Calculations on a neutral missing aluminum atom in Ir7Al (Fm-3m, No. 225) (32-atom host supercell, Al-rich regime) with DFT (PBEsol) (remark: doubtful) yield an E_f of 3.40 eV.
Calculations on a neutral missing lanthanum atom in La2Rh3AuGa4 (P-4m2, No. 115) (supercell size: 30 atoms, reference: pure elements) with r2SCAN meta-GGA yield an E_f of 3.97 eV.
Calculations on a neutral scandium antisite on the barium site in BaSc2HfO6 (Pmc2_1, No. 26) (supercell size: 40 atoms, reference: pure elements) with rMS-RPBEl (remark: doubtful: it includes the strain energy of another functional's geometry) yield an E_f of 0.21 eV.
With r2SCAN meta-GGA, we obtain for neutral carbon at an interstitial site in Nb3Ru (Pm-3n, No. 223) (32-atom host supercell, Ru-rich regime) an E_f of 0.99 eV.
With r2SCAN+rVV10, we obtain for a neutral Pt vacancy (next to 8 Mg and 4 Pt) in Mg6Pt5Au (P2/m) (24-atom cell, from the pure elements) (remark: doubtful: it includes the strain energy of another functional's geometry) an E_f of 2.22 eV.
Calculations on a neutral missing platinum atom (next to 3 Al, 5 Cu and 3 Pt) in Pt4Cu3Al3 (P1, No. 1) (supercell size: 30 atoms, reference: pure elements) with PET-MAD-S 1.6 (machine-learned potential) yield an E_f of 2.05 eV.
Calculations on a neutral missing gallium atom (site 2 of 2) in In5Ga2As7 (R3m, No. 160) (supercell size: 42 atoms, reference: pure elements) with r2SCAN+D3(BJ)-ATM (remark: doubtful: it includes the strain energy of another functional's geometry) yield an E_f of 3.67 eV.
Calculations on a neutral native nitrogen interstitial in Hf4ZnN2 (P2_1/m, No. 11) (supercell size: 28 atoms, reference: pure elements) with r2SCAN meta-GGA (remark: doubtful) yield an E_f of -1.56 eV.
Calculations on a neutral missing bismuth atom (next to 3 I, 2 S and 1 Te) in a sheet of Bi2STeI2 (supercell size: 36 atoms, reference: pure elements) with DFT (PBEsol) yield an E_f of 2.17 eV.
With DFT-LDA, we obtain for a neutral sulfur antisite on the selenium site (next to 4 Zn) in Cd2Zn3S2Se3 (Cm, No. 8) (supercell size: 30 atoms, reference: pure elements) (remark: doubtful: it includes the strain energy of another functional's geometry) an E_f of -0.29 eV.
With vdW-DF3-opt1, we obtain for a neutral indium antisite on the silver site in YScAgIn (F-43m, No. 216) (supercell size: 32 atoms, reference: pure elements) (remark: doubtful: it includes the strain energy of another functional's geometry) an E_f of -0.25 eV.
Calculations on a neutral missing sulfur atom (next to 1 Nb and 2 V) in a sheet of VMoNbS6 (supercell size: 27 atoms, reference: pure elements) with DFT-LDA (remark: doubtful: it includes the strain energy of another functional's geometry) yield an E_f of 2.03 eV.
With r2SCAN meta-GGA, we obtain for a neutral missing tantalum atom in TiTaCu2Ge4 (P4mm, No. 99) (supercell size: 32 atoms, reference: pure elements) an E_f of 2.32 eV.
Calculations on a neutral Ir vacancy in Ba2Ir2SnSi (P4mm) (24-atom cell, from the pure elements) with vdW-DF-C09 (remark: doubtful: it includes the strain energy of another functional's geometry) yield an E_f of 1.05 eV.
With SevenNet-l3i5 (machine-learned potential), we obtain for a neutral nitrogen antisite on the aluminum site in AlBN2 (P3m1, No. 156) (supercell size: 36 atoms, reference: pure elements) an E_f of 6.98 eV.
Calculations on a neutral missing rubidium atom (9-fold site) in Cs4Rb2SbBi (P-6m2, No. 187) (supercell size: 32 atoms, reference: pure elements) with DFT-LDA (remark: doubtful: it includes the strain energy of another functional's geometry) yield an E_f of 1.32 eV.
With r2SCAN meta-GGA, we obtain for a neutral missing silver atom in Rh2AgGa2 (P4/mbm, No. 127) (supercell size: 30 atoms, reference: pure elements) an E_f of 0.34 eV.
With HSE06 hybrid DFT, we obtain for a neutral missing sulfur atom (site 6 of 6) in PbCdS2 (P1, No. 1) (supercell size: 24 atoms, reference: pure elements) (remark: doubtful: it includes the strain energy of another functional's geometry) an E_f of 2.21 eV.
Calculations on a neutral Ag-on-In antisite (site 2 of 4) in Au3Ag5In4 (P3m1) (48-atom cell, from the pure elements) with SevenNet-l3i5 (machine-learned potential) yield an E_f of -0.16 eV.
With AM05, we obtain for a neutral missing gold atom (site 4 of 4) in Au4InSi (P-1, No. 2) (supercell size: 36 atoms, reference: pure elements) (remark: doubtful: it includes the strain energy of another functional's geometry) an E_f of 0.76 eV.
With rVV10, we obtain for a neutral niobium antisite on the tungsten site (site 1 of 2) in NbWS4 (R3m, No. 160) (supercell size: 36 atoms, reference: pure elements) an E_f of -0.91 eV.
With DFT (PBEsol), we obtain for a neutral missing gold atom (next to 2 Au, 8 Pd and 2 Sc) in Sc2Pd5Au5 (C2/m, No. 12) (supercell size: 36 atoms, reference: pure elements) an E_f of 1.82 eV.
With MACE-MPA-0 (machine-learned potential), we obtain for a neutral Si interstitial in Mg2IrSi2 (P4/mbm) (40-atom cell, from the pure elements) an E_f of 0.25 eV.
With optB86b-vdW, we obtain for a neutral S-on-Se antisite (site 3 of 4) in Ge8S3Se5 (P1) (32-atom cell, from the pure elements) (remark: doubtful: it includes the strain energy of another functional's geometry) an E_f of -0.32 eV.